Simulation summary

HSE06-D3(BJ)//r2SCAN+rVV10 gives the reaction O-AlEt2* + O3 → O-AlEt(CH2CH2-OOOH)* (oxidant's insertion; following O-H* + AlEt3 → O-AlEt2* + C2H6; the grafted Al is bonded to one O and one OH of the surface) on α-cristobalite SiO2(101) with 4.9 single silanols per nm² (1.63 nm² cell) (remark: not checked against measurements; a higher saddle may lie on the way; a lower path may exist; a spin crossing wasn't calculated; one determinant describes ozone poorly) an ETS relative to separated reactants of -0.36 eV and a reverse barrier from an intermediate of 2.08 eV.